DFT results

Task: estimate the r2SCAN+rVV10 result for dicarbonyl(cyclopentadienyl)(ethyl)ruthenium adsorbed on a full inhibitor layer of aniline (bound by aniline → C6H6N* + ½ H2; 1.9 per nm²), less one molecule per cell, on bare (0001) face of ruthenium (1.57 nm² surface unit cell).
Answer: minimum C(molecule)–Ru(surface) distance 1.92 Å, precursor Ru height above the top non-hydrogen atom of the undisturbed layer 0.3 Å and Bader charge of the adsorbate -1.03 e